DFT results

hybrid DFT (HSE06) predicts that a Hg_Zr center in monoclinic ZrO2 (charge -1, spin 1/2, about C1 symmetry, nucleus: Zr with 7 O at 2.06 to 2.29 Å, 2.11 Å from the atom with the most spin) (remark: this charge is never the stable one; the isotropic part lacks core polarization) has an anisotropic component (A∥ − A_iso)/2 of the ⁹¹Zr hyperfine tensor of -1.41 MHz.